Simulation summary

compound & case & theory & remark & ligand uptake energy (negative = exothermic) [eV] \\
\hline
clean amorphous Al$_{2}$O$_{3}$ surface & reaction Al(acac)* + Hacac(g) → Al(acac)2* + H* (on O) at a top Al atom (originally bonded to 3 O), 1.11 nm² cell & RPBE//r²SCAN+rVV10 & not checked against measurements; a state may be metastable; one patch of a glass that a learned potential made & -0.36 \\
surface-chlorinated monoclinic HfO$_{2}$($\bar{1}$11) (Cl coverage: 9.2 atoms/nm²) & reaction HfH2* + Cl* + H2(g) → HfH3* + HCl(g) at a top Hf atom (originally bonded to 4 O and 3 Cl), 1.31 nm² cell & rev-vdW-DF2//r²SCAN+rVV10 & not checked against measurements; includes the strain of a crowded layer; may include a rearrangement of the surface & 0.35 \\